Simulation summary

Crystal & Space group & Case & Functional & Remark & Result \\
\hline
Fe4IrCoSi2 & P-4m2 & - & DFT (LDA) & - & average volume per atom 10.9 Å^3/atom \\
tungsten bronze K2LaNb5O15 & - & -1.2% (001) biaxial strain & DFT-PBEsol & - & average volume per atom 13.2 Å^3/atom \\
NaLaTi2O6 & P4/mmm & - & DFT (LDA) & - & calculated VBM–CBM gap 1.82 eV \\
Ca8BiAsTe4Br2 & C222 & - & hybrid DFT (HSE06) & - & density 4.224 g/cc; mean nearest-neighbor separation 3.059 Å; unit-cell parameter a 8.934 Å; b-axis lattice constant 12.54 Å; lattice constant c 8.941 Å; mean As-site bond distance (CN = 6) 2.970 Å \\
Pd3In & Pm-3m & (110) in-plane biaxial strain of +3.6%, no out-of-plane cell relaxation & SCAN+rVV10 & - & electronic density of states near the Fermi level (within about 0.2 eV) 0.804 states/eV per atom; average Fermi velocity 3.558 10⁵ m/s; strain-induced change in total energy 41.31 meV per atom; average of the two in-plane principal stresses (tension taken as positive) 10.94 GPa \\
MgTa2S4 & Imm2 & at 4 GPa & TPSSh & - & calculated VBM–CBM gap 0.61 eV \\
SrCuO2 & Cmmm & - & vdW-DF-cx & doubtful: it includes the strain energy of another functional's geometry & E_f -1.78 eV/atom \\
SiI3 & R-3 & - & optPBE-vdW & - & calculated minimum direct energy gap 2.637 eV \\
CaMn2O3 & Cmmm & - & hybrid DFT (HSE06) & - & E_f -1.97 eV/atom \\
BaLaFeTaO6 & I-4 & - & DFT (r2SCAN) & - & reflectivity at 589 nm 12.44 %; index of refraction n for 589 nm light 2.058; k (589 nm) 0.221; index of refraction n for 193 nm light 2.317; k (193 nm) 1.257 \\
Ga2STe2 & R-3m & - & r2SCAN+rVV10 & - & average volume per atom 24.5 Å^3/atom \\
Rh2PbAs & Pmc2_1 & - & r2SCAN+SOC & doubtful: it includes the strain energy of another functional's geometry & E_f -0.30 eV/atom \\